Computed values

crystal & space group & case & theory & remark & result & experiment \\
\hline
rhombohedral WSSe & No. 160 & - & PBE+D3(BJ) & - & volume 18.6 Å³/atom & - \\
rhombohedral Sn2SiC & No. 160 & - & optB88-vdW & doubtful: it includes the strain energy of another functional's geometry & formation energy 0.58 eV/atom & - \\
rhombohedral Ni3IrSi4 & No. 146 & - & DFT-PBE & - & density of states within about 0.2 eV of the Fermi level 0.268 states/eV per atom & - \\
monoclinic molybdenum diphosphide (MoP2) & No. 12 & +2% [010] uniaxial strain & DFT (LDA) & - & volume 14.4 Å³/atom & - \\
trigonal AlGaIn2N4 & No. 156 & - & DFT-PBE & - & volume 13.6 Å³/atom & - \\
monoclinic Al2NiPt & No. 4 & -0.8% (010) biaxial strain & MACE-MPA-0 (machine-learned potential) & - & energy relative to the unstrained cell 1.572 meV/atom; mean in-plane stress, positive in tension -2.340 GPa & - \\
In2TeSe & - & ultrathin sheet, uniaxial ΔL/L0 = +1% along the in-plane direction orthogonal to a shortest lattice vector & DFT-PBEsol & doubtful & ionization energy 5.33 eV & - \\
orthorhombic ZrGeTe4 & No. 36 & - & DFT-r2SCAN & - & formation energy -0.60 eV/atom & - \\
monoclinic Ge5SSeTe3 & No. 8 & +3% [010] uniaxial strain & DFT (LDA) & - & volume 24.0 Å³/atom & - \\
hexagonal SeMoO6 & No. 191 & - & DFT-PBEsol & - & formation energy -1.06 eV/atom & - \\
rhombohedral SnCdS3 & No. 160 & uniaxially strained by +3% along [1-100], zero transverse strain & PBE+D3(BJ) & - & mean distance to the nearest neighbour 2.565 Å; shortest distance from S to its first shell of neighbours 2.449 Å; longest distance from S to its first shell of neighbours 3.247 Å & - \\
orthorhombic SnAg3 & - & -2.4% (001) biaxial strain & DFT-PBEsol & - & longest distance from Sn to its first shell of neighbours 3.036 Å; strain normal to the (001) plane 3.345 % & - \\
orthorhombic AlIn2Sb3 & No. 44 & - & DFT-r2SCAN & - & volume 33.1 Å³/atom & - \\
orthorhombic ZnBe3O4 & No. 38 & uniaxially strained by +2.25% along [010], zero transverse strain & DFT-PBE & - & mean electron effective mass 0.46 m_e & - \\
orthorhombic tin(II) oxide (SnO) & No. 31 & -2% [001] uniaxial strain & PBE+D3(BJ) & - & lattice constant a 3.357 Å; lattice constant b 5.751 Å; density 6.044 g/cm³; mean distance to the nearest neighbour 2.151 Å; shortest distance from O to its first shell of neighbours 2.151 Å; longest distance from O to its first shell of neighbours 2.167 Å & unstrained SnO (P4/nmm): density 6.45 g/cm³ (given as specific gravity) \\
orthorhombic Hf2SrSnO6 & No. 38 & - & DFT-PBE & without LO-TO splitting & highest zone-center phonon frequency 739 cm-1 & - \\